According to GGA-PBE, the neutral bismuth vacancy (V_Bi) in NiAs-type PtBi (cell size N_atoms = 48) (remark: doubtful) has an average DOS within approximately ±0.4 eV of the Fermi level of 0.546 states/eV per atom. At the revPBE level, the (001) surface of FeB-type HfSi (Pnma) (7.9 Å film) shows a work function of 3.92 eV. According to HSE06 hybrid DFT, Cd1 Hg1 S1 Te1 (11-20) (R3m) (8.7 Å thick layer) has a calculated bandgap of 1.70 eV. At the r2SCAN meta-GGA level, B2 Fe1 Ni1 (0 1 0) (Pmn2₁) (10.4 Å thick layer) (remark: doubtful) shows an average DOS within approximately ±0.2 eV of the Fermi level of 0.552 states/eV per atom. At the GGA-PBE level, ordered PbTe₀.₂₅S₀.₇₅ (Pm-3m) (remark: doubtful: it includes the strain energy of another functional's geometry) shows a ΔE_mix vs. Fm-3m PbTe and Fm-3m PbS of 73.20 meV/atom. According to GGA-PBE, the (001) surface of HfTiO4 (P21/c) (7.8 Å film) has an electron affinity χ of 3.95 eV. At the GGA-PBE level, Sb substituting for Te (next to 4 Mg) in MgCdHgTe3 (P3m1) (1 in 24) (remark: doubtful: the moment doesn't fit the electron count, so bands are partly filled on this k-mesh) shows a net spin magnetisation per cell of 0.543 Bohr magnetons and a largest on-site spin moment of 0.111 Bohr magnetons. According to DFT-LDA, the neutral hydrogen interstitial (Hᵢ) in ferroelectric orthorhombic HfO₂ (in the oxygen-rich limit, using a cell of 24 atoms) (remark: doubtful: it includes the strain energy of another functional's geometry) has a formation energy E_f of 2.30 eV. At the r2SCAN meta-GGA level, a (001)-oriented slab of O2 Zr1 (thickness ≈ 8 Å, Hf substituted for the outermost Zr) shows an ionization energy of 5.57 eV. At the GGA-PBE level, the (110) surface of BN (F-43m) (6.4 Å film) shows a nearest-neighbor distance averaged over all atoms of 1.511 angstrom, a film thickness t from the outermost nuclear positions of 5.118 angstrom and a minimum interatomic distance of 1.457 angstrom. According to PW91, ordered ScGa₀.₅Al₀.₅ (Cmmm) has an average DOS within approximately ±0.4 eV of the Fermi level of 0.669 states/eV per atom. At the GGA-PBE level, the neutral aluminum vacancy (V_Al) (site 1 of 3) in Al3 O6 Ti1 (R3) (40-atom cell, chemical potentials of the pure elements) (remark: doubtful: it includes the strain energy of another functional's geometry) shows a formation energy E_f of 0.59 eV. At the r2SCAN meta-GGA level, Si2 Zr1 (0 0 1) (Cmcm) (9.2 Å thick layer) shows a work function of 4.35 eV. Measurements on Si2 Zr1 (Cmcm) find a work function of 3.8 eV (298 K). According to r2SCAN+D3(BJ), an isolated sheet of Hf2 Nb2 S10 Zr1 (Cm) (number of layers: 1) (remark: doubtful) has an average DOS within approximately ±0.2 eV of the Fermi level of 0.344 states/eV per atom. According to MACE-MPA-0+D3(BJ) (machine-learned potential), Al2 Ru1 (I4/mmm) has an enthalpy of formation of -0.73 eV/atom. At the HSE06@PBE level, tetragonal AgGaS₂ (1 1 0) (8.2 Å thick layer) shows a calculated direct gap Eg,dir of 2.945 eV. Measurements on bulk AgGaS2 (I-42d) find a band gap of 2.62 eV (298 K).